Calculated properties

DFT-r2SCAN predicts that a Ga atom (bonded to 4 O; to 5 O without the defect; 2.30 Å from the defect) at an O vacancy (charge +2; the missing O was bonded to 1 In, 1 Ga and 1 Zn; nearest metals Ga at 2.3 Å, In at 2.5 Å, Zn at 2.7 Å, Ga at 2.7 Å and Ga at 3.2 Å) in amorphous InGaZnO4 (remark: not checked against measurements; a learned potential made the glass; without the cell's charged background, about 0.2 eV higher per unit of positive charge; with the core hole its sign may differ) has an initial-state chemical shift of the Ga 1s binding energy from its mean in the defect-free film of 0.94 eV and a change in the atom's initial-state Ga 1s binding energy on introducing the defect of 0.51 eV.

r2SCAN+rVV10 gives a gain peak (mostly the O-H stretch of OH bonded to Si) in the infrared difference spectrum (after less before, reacting groups only, field normal to the surface, 20 cm-1 line width) of the step O-H* + O-SiMe2(NMe2)* → (O)2SiMe2* + HNMe2 (earlier: SiMe2(NMe2)2 binds at O-H and loses NMe2 as HNMe2) on amorphous SiO2 with 4.1 OH per nm² (1.5 nm² cell) (remark: not checked against measurements; one small patch, and a learned potential made the glass; the product may have lower forms) a height-matched single-line IR intensity gained per simulation cell of 42 km/mol.